## rhombohedral K2Sn2O3, (0001) surface, a half-occupied layer of K termination above Sn
r²SCAN results
Δz of surface K (positive away from the slab center): -0.15 Å